Calculated properties

Formula	Space group	Case	Theory	Remark	Result
Ag2 Ge1 Hg1 S1 Te3	Cm	-	evGW0@r²SCAN	-	calculated widest gap near the Fermi level 0.608 eV; calculated gap between filled and empty levels 0.608 eV
Al1 Nb1 Ni1 Ru1	F-43m	(110) surface, t_film = 4.3 Å	r²SCAN	-	density of states within about 0.2 eV of the Fermi level 0.943 states/eV per atom
Fe3 Se4	R-3	aluminum on the iron site, on 1 of 12 sublattice sites	r²SCAN	-	density of states within about 0.4 eV of the Fermi level 0.528 states/eV per atom; spin polarisation near the Fermi level -2.73 %; net spin moment of the cell 29.07 μB; largest spin moment on one atom 2.883 μB
rhombohedral KNbO3	-	cesium on the potassium site, on 1 of 9 sublattice sites	PBEsol	-	substitution energy 1.13 eV
Ag2 Zn7	P-31m	-	PBEsol	-	density of states within about 0.4 eV of the Fermi level 0.291 states/eV per atom
Ge	P-3m1	substitutional molybdenum dopant, on 1 of 36 sublattice sites	HSE06	-	calculated widest gap near the Fermi level 0.724 eV; calculated gap between filled and empty levels 0.724 eV; net spin moment of the cell 2 μB; largest spin moment on one atom 1.627 μB
Mg2CoH5	P4/nmm	neutral H vacancy (site 2 of 2), 32-atom cell	MS1	-	net spin moment of the cell 1 μB; largest spin moment on one atom 0.623 μB
S1 Se1 Sn1 Zn1	-	free-standing 2D crystal	PBEsol	-	calculated widest gap near the Fermi level 1.635 eV; calculated gap between filled and empty levels 1.635 eV
Co5 Ni5 Rh1	P1	-	HSE06	doubtful: it includes the strain energy of another functional's geometry	formation energy -0.09 eV/atom
Mo1 N2 Ta1	P2	-	PBEsol	-	bulk modulus 366 GPa
Cu14 In1 Zn1	P4/mmm	-	LDA	-	density of states within about 0.4 eV of the Fermi level 0.288 states/eV per atom
P2 Se4 Zr5	C2/m	neutral zirconium vacancy (site 2 of 3), periodic cell with 33 atoms	rev-vdW-DF2	-	density of states within about 0.4 eV of the Fermi level 0.390 states/eV per atom